Simulation summary

We ran DFT-r2SCAN on a Be substitutional on Al (BeAl) in α-alumina (R-3c, No. 167) (C1 defect of charge 0, with weakly broken C3 symmetry) and found that its average distance between the defect Be atom and 3 neighboring O atoms is 1.604 Å and its net μ_spin is 1 Bohr magnetons.

We ran DFT-r2SCAN on the Be-Fe pair (BeGa–FeGa) in β-gallium oxide (C2/m, No. 12) (defect charge 0, Ga_6c and Ga_4c sites, C1 point symmetry) and found that its average distance between the defect Be atom and 3 neighboring O atoms is 1.595 Å and its net μ_spin is 4 Bohr magnetons.